Calculated properties

| crystal | space group | system | method | calculated band gap [eV] | expt. |
|---|---|---|---|---|---|
| molybdenum tetraboride(110) surface | Immm | 10.2 Å thick | PW91 | 0.00 | - |
| Cd2Mg3Te6Zn | P31m | - | DFT-r2SCAN | 1.85 | - |
| AlAs3Ga5P3 | Pm | - | DFT-PBE | 1.26 | - |
| c-boron nitride | - | - | DFT-PBEsol | 4.35 | band gap = 6.0 eV (cubic) |
| thallium bismuth ditelluride | - | (11-20) film, ca. 11 Å thick, outermost bismuth exchanged for scandium | DFT-PBE | 0.48 | - |
| Au2Ca2Pb(100) surface | P4/mbm | 11.7 Å thick | DFT (LDA) | 0.00 | - |
| YCl3 | C2/m | sheet, 1 layer | HSE06@PBE | 6.64 | - |
| ordered In0.5Ga0.5AlO3 | Cm | - | DFT-PBEsol | 2.56 | - |